First-principles data

InGaZnO4 [P2/m], N on O's site next to N on O's site, Ga and Zn ordered in rows, charge +3, spin 1/2, on the O site with 2 Ga and 2 Zn at a mean 1.99 Å and the O site with 1 Ga and 3 In at a mean 2.15 Å, about Cs symmetry, nucleus: In with 5 O at 2.09 to 2.19 Å, 2.96 Å from the atom with the most spin, mean of 2 alike; r2SCAN on HSE06 geometries (remark: the isotropic part lacks core polarization); ¹¹⁵In isotropic hyperfine constant: 15.6 MHz; ¹¹⁵In anisotropic HF coupling A_aniso (A∥ = A_iso + 2A_aniso): 2.40 MHz
bixbyite indium sesquioxide [#206], N interstitial, charge 0, spin 1/2, about C1 symmetry, nucleus: In with 6 O at 2.12 to 2.34 Å and 1 N at 2.13 Å, 2.13 Å from the atom with the most spin; r2SCAN on HSE06 geometries (remark: the isotropic part lacks core polarization); ¹¹⁵In isotropic hyperfine constant: -93.3 MHz; ¹¹⁵In anisotropic HF coupling A_aniso (A∥ = A_iso + 2A_aniso): -1.72 MHz